First-principles data

Task: estimate the PBEsol result for Ge2SiN4 (space group Cc) (at 4 GPa).
Answer: longest distance from Ge to its first shell of neighbours 1.865 Å and change in volume -1.775 %

Q: What does r2SCAN give for NaV4O10 (space group C2/m)?
A: The largest spin moment on one atom is 0.410 μB.

Task: estimate the PBEsol result for Co$_{3}$Pt$_{2}$Ni$_{3}$ (space group P$\bar{4}$m2, #115) (biaxial ε$_{∥}$ = -2%, (001) plane).
Answer: volume 11.5 Å³ per atom

In the lab, Mg0.5Zn0.5O (alloy) shows a band gap of 4.5 eV (film).
Task: estimate the revPBE+D3 result for ordered Mg$_{0.5}$Zn$_{0.5}$O (space group R3m, #160) (biaxial ε$_{∥}$ = -1.2%, (0001) plane).
Answer: calculated band gap 1.87 eV

Q: What does PET-MAD-S 1.6 (machine-learned potential) give for rock-salt niobium monocarbide (space group Fm$\bar{3}$m, #225) (biaxial ε$_{∥}$ = +0.8%, (001) plane)?
A: The lowest optical phonon at the zone centre (negative if imaginary) is 391.2 cm⁻¹.

Task: estimate the PBE0@PBE result for GeSi$_{5}$ (space group I$\bar{4}$m2, #119) (external pressure of 2 GPa).
Answer: calculated smallest direct gap 1.722 eV

Task: estimate the LDA result for a sheet of WMoS2Te2.
Answer: electron affinity 4.11 eV

Task: estimate the r2SCAN result for TaWC2 (space group P3m1) (-3.6% uniaxial strain along [1-100]) (remark: doubtful).
Answer: energy relative to the unstrained cell 5.739 meV/atom

Q: What does PBE give for BaMnPbBi (space group Imm2, #44) (under uniaxial strain of +3.6% in the [001] direction, other dimensions fixed)?
A: The calculated band gap is 0.00 eV.

Q: What does PBE give for SbFeO$_{3}$ (space group R3c, #161)?
A: The largest spin moment on one atom is 3.490 μB.

Task: estimate the LDA result for a freestanding sheet of SbNbC$_{2}$.
Answer: electron effective mass 0.27 electron masses

Q: What does LDA give for ordered GeS$_{0.25}$Se$_{0.5}$Te$_{0.25}$ (space group Pm, #6) ([010] axis strained uniaxially by +3%)?
A: The electron effective mass is 0.20 electron masses.

Task: estimate the PBE result for lanthanum copper oxyselenide (space group P4/nmm, #129) (biaxial ε$_{∥}$ = +2%, (001) plane) (remark: without LO-TO splitting).
Answer: highest zone-center phonon 406 cm⁻¹

Q: What does LDA give for ScGaAlInO6 (space group R3)?
A: The volume is 10.3 Å³ per atom.

Task: estimate the LAK result for LaBiAl$_{2}$O$_{6}$ (space group P4/mmm, #123) (constrained to the LaYAl$_{2}$O$_{6}$ lattice).
Answer: calculated band gap 3.86 eV

Task: estimate the PBEsol result for Rb$_{2}$CoSe$_{2}$ (space group Ibam, #72) (constrained to the Cs$_{2}$CoSe$_{2}$ lattice).
Answer: density of states at the Fermi level 0.934 states/eV per atom, spin polarisation near the Fermi level -100 % and largest spin moment on one atom 2.149 μB